{"formula": "diamond cubic silicon", "case": "rhodium at a substitutional site (RhSi), spin-polarized, total moment 0 μB at charge state +1 and 1 μB at charge state 0", "xc": "HISS", "remark": "such values missed their lab check", "E(q = +1, R_eq of q = 0) − E(q = +1, R_eq of q = +1) [eV]": 0.20, "Huang–Rhys factor for lattice relaxation after the charge-state change 0 → +1, evaluated in charge state +1": 11, "ħΩ (charge +1, +1/0 configuration coordinate) [meV]": 17, "E(q = 0, R_eq of q = +1) − E(q = 0, R_eq of q = 0) [eV]": 0.19, "Huang–Rhys factor for lattice relaxation after the charge-state change +1 → 0, evaluated in charge state 0": 11, "ħΩ (charge 0, +1/0 configuration coordinate) [meV]": 17}
{"formula": "monoclinic hafnium oxide", "sg": "#14", "case": "cadmium dopant on a hafnium site (CdHf), spin-polarized, total moment 1 μB at charge state -1 and 0 μB at charge state -2", "xc": "HSE06", "remark": "one charge is never the lowest (negative U); such values missed their lab check", "E(q = -1, R_eq of q = -2) − E(q = -1, R_eq of q = -1) [eV]": 0.91, "Huang–Rhys factor for lattice relaxation after the charge-state change -2 → -1, evaluated in charge state -1": 27, "ħΩ (charge -1, -1/-2 configuration coordinate) [meV]": 26, "E(q = -2, R_eq of q = -1) − E(q = -2, R_eq of q = -2) [eV]": 1.30, "Huang–Rhys factor for lattice relaxation after the charge-state change -1 → -2, evaluated in charge state -2": 38, "ħΩ (charge -2, -1/-2 configuration coordinate) [meV]": 29}
{"formula": "zinc-blende Si0.5Ge0.5", "sg": "#216", "case": "antimony–vacancy defect pair (SbSi–VGe), ordered alloy, total magnetic moment 1 μB for q = 0 and 0 μB for q = -1", "xc": "r2SCAN", "remark": "the same atoms are lower as another defect; may be a broken-symmetry spin state; it has rearranged away from the named sites; a lower electronic state was found; from an extrapolated curve; such values missed their lab check", "E(q = 0, R_eq of q = -1) − E(q = 0, R_eq of q = 0) [eV]": 0.23}
{"formula": "carbon", "sg": "#227", "case": "aluminum at a substitutional site (AlC), spin-polarized, total moment 1 μB at charge state 0 and 0 μB at charge state -1", "xc": "r2SCAN", "remark": "such values missed their lab check", "E(q = 0, R_eq of q = -1) − E(q = 0, R_eq of q = 0) [eV]": 0.05, "Huang–Rhys factor for lattice relaxation after the charge-state change -1 → 0, evaluated in charge state 0": 0.50, "ħΩ (charge 0, 0/-1 configuration coordinate) [meV]": 105, "E(q = -1, R_eq of q = 0) − E(q = -1, R_eq of q = -1) [eV]": 0.09, "Huang–Rhys factor for lattice relaxation after the charge-state change 0 → -1, evaluated in charge state -1": 0.75, "ħΩ (charge -1, 0/-1 configuration coordinate) [meV]": 122}
{"formula": "2H-MoSe2", "sg": "P63/mmc", "case": "Si on Se's site", "xc": "DD-RSH-CAM", "remark": "unreliable, as a larger cell changes the relaxation energy greatly", "Franck-Condon shift d_FC for capture of an electron by a center of charge 0 [eV]": 0.36, "⟨ħω⟩ (e⁻ capture, initial q = 0) [meV]": 33}
{"formula": "alpha-Al2O3", "sg": "R-3c", "case": "P on Al's site, net spin 0 μB at charge 0 and 1 μB at charge -1", "xc": "HSE06", "remark": "such values missed their lab check", "E(q = 0, R_eq of q = -1) − E(q = 0, R_eq of q = 0) [eV]": 2.56, "Huang–Rhys factor for lattice relaxation after the charge-state change -1 → 0, evaluated in charge state 0": 45, "ħΩ (charge 0, 0/-1 configuration coordinate) [meV]": 52, "ħΩ (charge -1, 0/-1 configuration coordinate) [meV]": 46, "PL FWHM (0 K, hole capture, initial charge -1) [eV]": 0.65}
{"formula": "hexagonal gallium nitride", "case": "iridium dopant on a gallium site (IrGa), spin-polarized, total moment 1 μB at charge state +1 and 2 μB at charge state 0", "xc": "HISS", "remark": "such values missed their lab check", "E(q = +1, R_eq of q = 0) − E(q = +1, R_eq of q = +1) [eV]": 0.67, "Huang–Rhys factor for lattice relaxation after the charge-state change 0 → +1, evaluated in charge state +1": 14, "ħΩ (charge +1, +1/0 configuration coordinate) [meV]": 42, "E(q = 0, R_eq of q = +1) − E(q = 0, R_eq of q = 0) [eV]": 0.68, "Huang–Rhys factor for lattice relaxation after the charge-state change +1 → 0, evaluated in charge state 0": 15, "ħΩ (charge 0, +1/0 configuration coordinate) [meV]": 42}
{"formula": "IGZO", "sg": "#10", "case": "lithium dopant on a zinc site (LiZn), ordered cation arrangement, net magnetization 1 μB (q = 0), 0 μB (q = -1)", "xc": "HSE06", "remark": "from an extrapolated curve; such values missed their lab check", "E(q = 0, R_eq of q = -1) − E(q = 0, R_eq of q = 0) [eV]": 1.25, "Huang–Rhys factor for lattice relaxation after the charge-state change -1 → 0, evaluated in charge state 0": 45}
{"formula": "beta-gallium oxide", "case": "nitrogen at an interstitial site (N(i)), total magnetization (μB): 1 for q = +2, 2 for q = +1, metastable minimum for q = +2", "xc": "HISS", "remark": "such values missed their lab check", "E(q = +2, R_eq of q = +1) − E(q = +2, R_eq of q = +2) [eV]": 1.88, "Huang–Rhys factor for lattice relaxation after the charge-state change +1 → +2, evaluated in charge state +2": 70, "ħΩ (charge +2, +2/+1 configuration coordinate) [meV]": 24, "E(q = +1, R_eq of q = +2) − E(q = +1, R_eq of q = +1) [eV]": 1.91, "Huang–Rhys factor for lattice relaxation after the charge-state change +2 → +1, evaluated in charge state +1": 66, "ħΩ (charge +1, +2/+1 configuration coordinate) [meV]": 26}
{"formula": "wurtzite aluminum nitride", "case": "silicon dopant on a nitrogen site (SiN), total magnetization (μB): 0 for q = +5, 1 for q = +4, metastable minimum for q = +4", "xc": "HISS", "remark": "the same atoms are lower as another defect; it has rearranged away from the named sites; one charge is never the lowest (negative U); an unsure charge correction; such values missed their lab check", "E(q = +5, R_eq of q = +4) − E(q = +5, R_eq of q = +5) [eV]": 2.31, "E(q = +4, R_eq of q = +5) − E(q = +4, R_eq of q = +4) [eV]": 1.60}
{"formula": "β-silicon nitride", "case": "magnesium dopant on a silicon site (MgSi), spin-polarized, total moment 1 μB at charge state -1 and 0 μB at charge state -2", "xc": "r2SCAN", "remark": "from an extrapolated curve; such values missed their lab check", "E(q = -1, R_eq of q = -2) − E(q = -1, R_eq of q = -1) [eV]": 0.57, "Huang–Rhys factor for lattice relaxation after the charge-state change -2 → -1, evaluated in charge state -1": 7.7}
{"formula": "alpha-quartz silica", "sg": "#154", "case": "carbon at an interstitial site (C(i)), spin-polarized, total moment 1 μB at charge state +1 and 0 μB at charge state 0", "xc": "HSE06", "remark": "one charge is never the lowest (negative U); the same atoms are lower as another defect; such values missed their lab check", "E(q = +1, R_eq of q = 0) − E(q = +1, R_eq of q = +1) [eV]": 1.19, "Huang–Rhys factor for lattice relaxation after the charge-state change 0 → +1, evaluated in charge state +1": 19, "ħΩ (charge +1, +1/0 configuration coordinate) [meV]": 53, "E(q = 0, R_eq of q = +1) − E(q = 0, R_eq of q = 0) [eV]": 1.31, "Huang–Rhys factor for lattice relaxation after the charge-state change +1 → 0, evaluated in charge state 0": 19, "ħΩ (charge 0, +1/0 configuration coordinate) [meV]": 60}
{"formula": "rock-salt magnesium oxide", "case": "phosphorus dopant on an oxygen site (PO), spin-polarized, total moment 1 μB at charge state 0 and 0 μB at charge state -1", "xc": "HISS", "remark": "such values missed their lab check", "E(q = 0, R_eq of q = -1) − E(q = 0, R_eq of q = 0) [eV]": 1.13, "Huang–Rhys factor for lattice relaxation after the charge-state change -1 → 0, evaluated in charge state 0": 17, "ħΩ (charge 0, 0/-1 configuration coordinate) [meV]": 58, "E(q = -1, R_eq of q = 0) − E(q = -1, R_eq of q = -1) [eV]": 1.16, "Huang–Rhys factor for lattice relaxation after the charge-state change 0 → -1, evaluated in charge state -1": 17, "ħΩ (charge -1, 0/-1 configuration coordinate) [meV]": 59}
{"formula": "zircon-type hafnium silicate", "case": "vacancy on the silicon sublattice (VSi), total magnetization (μB): 4 for q = +2, 3 for q = +1, metastable minimum for q = +1", "xc": "r2SCAN", "remark": "the same atoms are lower as another defect; such values missed their lab check", "E(q = +1, R_eq of q = +2) − E(q = +1, R_eq of q = +1) [eV]": 1.09}
{"formula": "wurtzite ZnO", "sg": "P63mc", "case": "vacancy of O next to a vacancy of O, net spin 1 μB at charge +3 and 0 μB at charge +2", "xc": "HISS", "remark": "one charge is never the lowest (negative U); the pair isn't bound at some charges; such values missed their lab check", "E(q = +3, R_eq of q = +2) − E(q = +3, R_eq of q = +3) [eV]": 1.22, "Huang–Rhys factor for lattice relaxation after the charge-state change +2 → +3, evaluated in charge state +3": 77, "ħΩ (charge +3, +3/+2 configuration coordinate) [meV]": 14, "E(q = +2, R_eq of q = +3) − E(q = +2, R_eq of q = +2) [eV]": 1.19, "Huang–Rhys factor for lattice relaxation after the charge-state change +3 → +2, evaluated in charge state +2": 55, "ħΩ (charge +2, +3/+2 configuration coordinate) [meV]": 19}
{"formula": "4H-SiC", "sg": "P63mc", "case": "Mn on Si's site, on the quasi-cubic site of Si, net spin 3 μB at charge 0 and 4 μB at charge -1", "xc": "r2SCAN", "remark": "such values missed their lab check", "E(q = 0, R_eq of q = -1) − E(q = 0, R_eq of q = 0) [eV]": 0.33, "Huang–Rhys factor for lattice relaxation after the charge-state change -1 → 0, evaluated in charge state 0": 4.5, "ħΩ (charge 0, 0/-1 configuration coordinate) [meV]": 64, "E(q = -1, R_eq of q = 0) − E(q = -1, R_eq of q = -1) [eV]": 0.35, "Huang–Rhys factor for lattice relaxation after the charge-state change 0 → -1, evaluated in charge state -1": 4.7, "ħΩ (charge -1, 0/-1 configuration coordinate) [meV]": 66}
{"formula": "3C-gallium phosphide", "case": "oxygen dopant on a phosphorus site (OP), spin-polarized, total moment 1 μB at charge state 0 and 0 μB at charge state -1", "xc": "HISS", "remark": "such values missed their lab check", "E(q = 0, R_eq of q = -1) − E(q = 0, R_eq of q = 0) [eV]": 1.31, "E(q = -1, R_eq of q = 0) − E(q = -1, R_eq of q = -1) [eV]": 0.50}
{"formula": "baddeleyite (zirconia)", "case": "tellurium dopant on an oxygen site (TeO), O site type: 4 × Zr at mean 2.21 Å, spin polarization 1 μB at q = +5 and 0 μB at q = +4, metastable minimum used for q = +4", "xc": "HISS", "remark": "it has rearranged away from the named sites; one charge is never the lowest (negative U); an unsure charge correction; such values missed their lab check", "E(q = +5, R_eq of q = +4) − E(q = +5, R_eq of q = +5) [eV]": 0.99, "Huang–Rhys factor for lattice relaxation after the charge-state change +4 → +5, evaluated in charge state +5": 30, "ħΩ (charge +5, +5/+4 configuration coordinate) [meV]": 27, "E(q = +4, R_eq of q = +5) − E(q = +4, R_eq of q = +4) [eV]": 1.01, "Huang–Rhys factor for lattice relaxation after the charge-state change +5 → +4, evaluated in charge state +4": 32, "ħΩ (charge +4, +5/+4 configuration coordinate) [meV]": 26}